Simulation summary

With DFT-PBEsol, we obtain for the (010) surface of Tb2Fe2CSi2 in C2/m (7.8 Å film) a magnetization M of 1.8 μB/atom. Calculations on the (100) surface of NaLiTe in P4/nmm (9.0 Å film) with DFT-r2SCAN yield a surface energy per unit area of 0.4 J m-2. With HISS, we obtain for Co2NiAu6Ga6 in R3 a density of states N(E) averaged over approximately E_F ± 0.4 eV of 0.382 states/eV per atom. With DFT-PBEsol, we obtain for Sc₄Pd₂AuIn(11-20) in R-3m, #166 (thickness t = 9.5 Å) a density of states N(E) averaged over approximately E_F ± 0.2 eV of 0.820 states/eV per atom. With DFT-PBEsol, we obtain for the (100) surface of LaCo2AsN in Cmcm (7.5 Å film) a magnetization M of 0.1 μB/atom. Calculations on the (010) surface of Ag2MnCr2S6 in C2/m (10.2 Å film) with DFT-HSE06 yield an electron affinity of 4.8 eV. Calculations on Hf₂Au₃Cu(110) in P4mm, #99 (thickness t = 9.8 Å) with DFT-HSE06 (remark: doubtful) yield a density of states N(E) averaged over approximately E_F ± 0.2 eV of 0.200 states/eV per atom. Calculations on Pb substituting for Ti in Ti2Te in I4/mmm (1 in 18) with r2SCAN-L yield a substitution energy E_sub of 2.1 eV. Calculations on an ultrathin sheet of C₂N₂H₅Cl in Cmc2₁, #36 (1L) with evGW0@r2SCAN (remark: doubtful) yield a theoretical minimum direct band gap of 10.35 eV. Calculations on SrCa₅SSe₃Te₂ in Cm, #8 with DFT-HSE06 yield an alloy formation enthalpy from the C2/m parent compounds Ca₆SSe₃Te₂ and Sr₆SSe₃Te₂ of 12.59 meV per atom. Calculations on Hf₄TeS₃H₄Br₄ in R3m, #160 with PET-OMat-S+D3(BJ) (machine-learned potential) yield a mean atomic volume of 18 Å³ per atom. Calculations on a Pt_Cu center in Pd₃CuGa₂ in P4/mmm, #123 (1 out of 4) with r2SCAN+rVV10 yield a substitution energy E_sub of 0.1 eV.